Calculated properties

- HfZrO4 (HZO) [I-4m2, no. 119]: r2SCAN+D3(BJ)-ATM lowest optical-branch frequency at the BZ center (negative for an imaginary mode) 130.8 cm^-1, ⟨ε_∞⟩ 3.998, isotropically averaged refractive index n(λ → ∞) 1.999, Δn (n_e − n_o) -0.028
- NaNO2 [Imm2], +1.6% uniaxial strain along [001], other dimensions held: BLYP+D3(BJ) lowest optical-branch frequency at the BZ center (negative for an imaginary mode) 150.1 cm^-1
- half-Heusler yttrium platinum bismuthide, under uniaxial strain of -1% in the [111] direction: PET-MAD-S 1.6+D3(BJ) (machine-learned potential) lowest optical-branch frequency at the BZ center (negative for an imaginary mode) 114.5 cm^-1
- α-scandium: DFT (r2SCAN) lowest optical-branch frequency at the BZ center (negative for an imaginary mode) 127.8 cm^-1
- LiBSiO4 [I-4, no. 82]: DFT (r2SCAN) lowest optical-branch frequency at the BZ center (negative for an imaginary mode) 272.4 cm^-1, ⟨ε_∞⟩ 2.609, isotropically averaged refractive index n(λ → ∞) 1.615, Δn (n_e − n_o) 0.011
- Al5PAs4 [I-4, no. 82], biaxially strained by -1.5% in the (001) plane: GFN1-xTB (tight binding) lowest optical-branch frequency at the BZ center (negative for an imaginary mode) 87.53 cm^-1
- SrMg4Zr [P-6m2, no. 187]: SevenNet-l3i5 (machine-learned potential) lowest optical-branch frequency at the BZ center (negative for an imaginary mode) 69.18 cm^-1
- BaZrO2Se [P4/mmm, no. 123], under 5 GPa: DFT-PBEsol lowest optical-branch frequency at the BZ center (negative for an imaginary mode) -127.6 cm^-1